Simulation summary

Cs6OTe2 in P-3m1 by GGA-PBEsol (remark: doubtful) => hole eff. mass (directional harmonic avg.) 1.092 m_0
Lu2Sc2InN5 in R3m by r²SCAN => hole eff. mass (directional harmonic avg.) 0.429 m_0
Cs2SrCaH6 in Fm-3m by BEEF-vdW => hole eff. mass (directional harmonic avg.) 1.150 m_0
CaZn2SeO6 in R3 by r²SCAN (remark: doubtful) => hole eff. mass (directional harmonic avg.) 5.146 m_0
Ba2Sr2Li3AgAs4 in Imm2 by MS1 => hole eff. mass (directional harmonic avg.) 0.496 m_0
BaSbAsO6 in P312 by mBJ (remark: doubtful) => hole eff. mass (directional harmonic avg.) 3.561 m_0
Na2K2SSe in P4mm by AK13 (remark: doubtful) => hole eff. mass (directional harmonic avg.) 3.241 m_0
ZrTiN2O in C2/m by r²SCAN => hole eff. mass (directional harmonic avg.) 0.355 m_0, highest zone-center phonon frequency of the computed cell 675.3 cm^-1
NaLaRuH6 in F-43m by LDA => hole eff. mass (directional harmonic avg.) 2.855 m_0
CsNaLi2Se2 in P4mm by mBEEF => hole eff. mass (directional harmonic avg.) 1.038 m_0
Rb2KNa3F6 in C2 by r²SCAN+D3(BJ) (remark: doubtful) => hole eff. mass (directional harmonic avg.) 3.660 m_0
Cs2BaSrF6 in Fm-3m by MS1 (remark: doubtful) => hole eff. mass (directional harmonic avg.) 1.590 m_0
PbSbNO2 in Ima2 by mBEEF (remark: doubtful: the gap is so narrow that the bands may be inverted) => hole eff. mass (directional harmonic avg.) 0.612 m_0
Na2CdHfSe2Te2 in Fmm2 by AM05 (remark: doubtful) => hole eff. mass (directional harmonic avg.) 0.938 m_0
Mg3Zn3S4Se2 in P4mm by BEEF-vdW => hole eff. mass (directional harmonic avg.) 0.608 m_0
LuCoH6 in R-3m by TPSS (remark: doubtful: the cell may not be fully relaxed) => hole eff. mass (directional harmonic avg.) 0.288 m_0